First-principles data

Mn2Ti3VP6O24 (P1) by HSE06 hybrid DFT => computed least direct gap 1.65 eV
C12H10MgO5S (C2/c) by HSE06 hybrid DFT => computed least direct gap 4.28 eV, computed band gap with spin-orbit coupling 4.18 eV
Gd2PbI2 (P-3m1) by HSE06 hybrid DFT => computed least direct gap 0.79 eV
Ga2BaTeO6 (C2/c) by HSE06 hybrid DFT => computed least direct gap 4.47 eV, computed band gap with spin-orbit coupling 4.41 eV, computed least direct gap with spin-orbit coupling 4.44 eV
ReCaO4Cl (C2/m) by HSE06 hybrid DFT => computed least direct gap 4.16 eV, computed band gap with spin-orbit coupling 4.14 eV, computed least direct gap with spin-orbit coupling 4.14 eV
La2Br5 (P2_1/m) by HSE06 hybrid DFT => computed least direct gap 1.17 eV
indium niobate (Pnc2) by HSE06 hybrid DFT => computed least direct gap 4.94 eV, computed band gap with spin-orbit coupling 4.86 eV
C10H7BrN2 (P21/c) by HSE06 hybrid DFT => computed least direct gap 4.04 eV, computed band gap with spin-orbit coupling 4.02 eV